Calculated properties

Q: What does transition-state theory on r2SCAN+rVV10 give for the etch step (*Si)SiF3 + H2O(g) → *SiH + SiF3(OH)(g) (H2O breaking the last Si-Si back bond) on Si(111), with one H on each top Si atom (1.15 nm² cell) (remark: this method missed its lab check on barriers)?
A: The log10 of the rate in s⁻¹ at which a free site reacts over the barrier with the gas at 1 Torr, 25 °C is -17.4, the log10 of the rate in s⁻¹ at which a free site reacts over the barrier with the gas at 1 Torr, 250 °C is -8.9, the log10 of the rate in s⁻¹ at which a free site reacts over the barrier with the gas at 1 Torr, 600 °C is -4.3, the base-10 logarithm of the forward rate constant in s⁻¹ at 25 °C, with the adsorbed state as the initial state is -11.1 and the base-10 logarithm of the forward rate constant in s⁻¹ at 250 °C, with the adsorbed state as the initial state is -1.6.